α-cristobalite SiO2(101) surface with 4.9 single silanol groups per nm², band of the symmetric C-H stretch of CH2 bonded to C and O (the lower in wavenumber of 2 such; one mode per cell) at the reacting site after the step O-HfCl3* + glycol → O-HfCl2(OCH2CH2OH)* + HCl (earlier: HfCl4 binds at O-H and loses Cl as HCl), A_cell = 1.6 nm² | r2SCAN+rVV10 (remark: the product may have lower forms) | mean length of the bonds involved in the stretch: 1.098 Å | Cartesian interatomic force constant along the bond: 28.6 eV/Å²
otherwise H-covered Si(110), band of the Si-Cl stretch of Cl bonded to Si (2 modes per cell) at the reacting site after the step SiH2Cl2(g) → SiH2Cl* + Cl* (at two bonded surface atoms (bare Si and bare Ge)), 1.3 nm² cell | GGA-PBEsol (remark: the product may have lower forms) | mean length of the bonds involved in the stretch: 2.077 Å
amorphous InGaZnO4 surface with 6.9 OH groups per nm², band of the Si-H stretch of SiH2 bonded to two O (the lower in wavenumber of 2 such; one mode per cell) at the reacting site after the step O-H* + O-SiH2(NEt2)* → (O)2SiH2* + HNEt2 (earlier: SiH2(NEt2)2 binds at O-H and loses NEt2 as HNEt2), A_cell = 1.2 nm² | r2SCAN+rVV10 (remark: one small patch, and a learned potential made the glass; the product may have lower forms) | mean length of the bonds involved in the stretch: 1.499 Å | Cartesian interatomic force constant along the bond: 14.5 eV/Å²
α-Al2O3(0001) (hydroxylated, bridging OH: 15.3 nm⁻²), band of the O-H stretch of hydrogen-bonded OH bonded to two Al (the higher in wavenumber of 2 such; one mode per cell) at the reacting site before the step O-H* + O-HfCl3* → (O)2HfCl2* + HCl (earlier: HfCl4 binds at O-H and loses Cl as HCl), A_cell = 1.4 nm² | r2SCAN+rVV10 | mean length of the bonds involved in the stretch: 0.964 Å | Cartesian interatomic force constant along the bond: 47.2 eV/Å² | H···Cl hydrogen-bond length: 2.24 Å